Calculated properties

We ran r2SCAN shifted to the HSE06 gap on GdYO2S [P3m1] and found that its ordinary-ray index of refraction at a wavelength of 589 nm is 2.22 and its n (E ∥ c, λ = 589 nm) is 2.23.
We ran r2SCAN shifted to the HSE06 gap on Li<sub>3</sub>O<sub>8</sub>Sc<sub>3</sub>Tc [R-3m] and found that its ordinary-ray index of refraction at a wavelength of 589 nm is 2.09 and its n (E ∥ c, λ = 589 nm) is 1.90.
When KLuS<sub>3</sub>Zn [Cmcm] is calculated with r2SCAN shifted to the HSE06 gap, the index of refraction for a-polarized light (589 nm) is 2.29, the n<sub>b</sub>(589 nm) is 2.17 and the n (E ∥ c, λ = 589 nm) is 2.29.
We ran r2SCAN+rVV10 shifted to the HSE06 gap on GeIn<sub>2</sub>Li<sub>2</sub>Se<sub>6</sub> [Cc] and found that its n<sub>b</sub>(589 nm) is 2.59, its n(589 nm) at 16° from the a axis is 2.65 and its RI at 589 nm (36° from the c axis) is 2.68.